Computed values

| compound | space group | system | method | remark | result |
|---|---|---|---|---|---|
| Rh | Fm-3m, #225 | free-standing (110) nanofilm (thickness 2.29 nm), [1-10] transport, 17 ML slab, 300 K | RPBE on rescaled r²SCAN geometries | not checked against measurements; functionals differ widely on its moments | width-normalized ballistic conductance 51.5 G₀/nm; G_ballistic/A 1.72 ×10¹⁵ S/m²; bulk-normalized ballistic conductance per area 0.762; conductivity relative to bulk at the same constant relaxation time 0.597 |
| BH2N(CH3)2(ads) → BHN(CH3)2(ads) + H(ads) on the W(110) surface | - | - | optB88-vdW//rev-vdW-DF2 | not checked against measurements | ΔEr (each adsorbed species calculated separately) 0.03 eV |
| splitting of CH3OH* into CH3* and OH* on the TaSi2(10-12) surface with silicon as the outermost layer | - | - | rev-vdW-DF2 | this method missed its lab check; a structure isn't fully relaxed; a lower path, on which other bonds change too, may exist | energy barrier for the surface reaction from the adsorbed initial state 1.10 eV; saddle-point energy with respect to the gaseous reactant 0.51 eV |
| *BHN(C(CH3)(NCH(CH3)2))(CH(CH3)2) → *iPr-amd + *BH step on copper (111) | - | iPr-amd: N,N'-diisopropylacetamidinate | rev-vdW-DF2 | - | B-N bond length in the transition state (breaking bond) 2.40 Å; abs(ν_imag) at the TS, rigid slab 61 cm⁻¹; net Bader charge of the adsorbate at the transition state -0.39 e; ZPVE correction to the forward barrier height -0.10 eV |
| CH3C(O)O* + O* → CH2C(O)O* + OH* step on the (10-15) surface of Ru | - | - | RPBE//rev-vdW-DF2 | not checked against measurements | ΔEr (each adsorbed species calculated separately) 0.95 eV |
| amorphous In-Ga-Zn-O (In:Ga:Zn = 1:3:2) | - | O atom (bonded to 1 In, 2 Ga and 1 Zn at 1.85 to 2.43 Å), defect-free quenched configuration #2 | LAK on r²SCAN geometries | such values missed their lab check; a learned potential made the glass | C_Q(¹⁷O) 2.93 MHz |
| HF-induced splitting of Si(OH)3-N(CH3)2 (SiCN model cluster) at its Si–N bond with H3O⁺ as co-reactant under aqueous conditions | - | associative route in 1 M pre-associated etchant with 3 extra explicit solvent waters | ωB97M-V/SMD//B3LYP-D4 | this method missed its lab check; the change with temperature is unreliable; ωB97M-V's Si-N barriers are far below those from measured etch rates | ΔG‡ at 80 °C (maximum rise in G from the reactants or any prior minimum) 32.4 kJ mol⁻¹; log₁₀(k_TST/s⁻¹) per bond (80 °C, [preassociated etchant] = 1 M) 8.1 |
| face-centered cubic Li | - | after r2SCAN structural relaxation | HSE06 + Boltzmann transport with a constant mean free path | the same calculation in r2SCAN missed its lab check | Hall carrier concentration nH at 295 K (from the magnitude of the mean RH) 4.99 ×10²² cm⁻³; Hall mobility per nm of mean free path at 295 K 1.30 cm²/Vs |